First-principles data

Crystal	System	Theory	Remark	Kinetic energy of the remaining atoms at the end of the simulation (410 fs) [eV]	Final ΔE_pot (t = 410 fs) [eV]	Final energy loss to the surrounding solid through damping after 410 fs [eV]
bare Pt(111)	one impact of a neutral 6.8 eV Xe atom, incident at 45° from the normal, on a line that passes 1.71 Å from Pt at the top and 0.47 Å from Pt at the top, slab at 0 K	r2SCAN molecular dynamics	one trajectory, not a mean	0.90	0.92	0.53